GaInSeTe, neutral selenium on the tellurium site (Se_Te) in a sheet, 36-atom cell by PBE0@PBE → calculated max. energy gap near EF 2.107 eV, calculated electronic gap between occupied and empty levels 2.107 eV
AlGaNP [P3m1, #156] by PET-OMAD-S+D3(BJ) (machine-learned potential) → wavenumber of the lowest-lying optical phonon at the Brillouin zone centre (negative if imaginary) 110.2 cm-1
GaGeTe, neutral missing germanium atom (V_Ge) in a sheet, 24-atom cell by GGA-PBEsol → distance between the outermost atomic planes 8.149 angstrom, average outward movement of the atoms coordinating the defect site -0.466 angstrom, max. displacement of host atoms 1.144 angstrom
In3GaSb4 [P-43m] by GGA-PBEsol → E_f -0.1 eV per atom
zinc blende AsGa [F-43m, #216], (110) slab, 6.0 Å film by WC (remark: doubtful: it includes the strain energy of another functional's geometry) → E_surf 0.7 J m-2 [lab value: surface energy 0.73 J/m² (single crystal, (110) face, indentation bend fracture)]
O4SiTi [Cmmm, #65] by rigid-ion Morse (force field) → wavenumber of the lowest-lying optical phonon at the Brillouin zone centre (negative if imaginary) 39.21 cm-1
Al2AsP [P-4m2, #115], neutral missing arsenic atom (V_As), 32-atom cell, from the pure elements by r²SCAN (remark: doubtful: it includes the strain energy of another functional's geometry) → ΔEf 4.6 eV
In3AlO6 [R3], Cd substituting for In (site 1 of 3), 1 in 12 by GGA-PBEsol → cell length a 5.340 angstrom, cell length c 14.11 angstrom, mean dopant-site bond length (CN = 6) 2.292 angstrom, relative variation of the volume per atom 0.406 %